First-principles data

compound; system; functional; remark; Ω_rel for q = +2 with EF at the valence-band maximum [Å3]; relaxation volume ΔV_rel of the +2 charge state, Fermi energy at the conduction band edge [Å3]; dE_f/dε_∥ ((001) biaxial strain, tension positive, charge state +2, EF = E_VBM) [meV/%]; dE_f/dε for uniaxial stress ∥ [110] (ε > 0 in tension, q = +2, EF = E_VBM, min. over orientations) [meV/%]; max. dE_f/dε over orientations (uniaxial stress ∥ [110], tensile ε > 0, q = +2, EF = E_VBM) [meV/%]
AlAs; V_As–Be_Al center, in its lowest form at each charge; hybrid DFT (HSE06); not checked against measurements; 7.1; 0.3; -35; -22; -13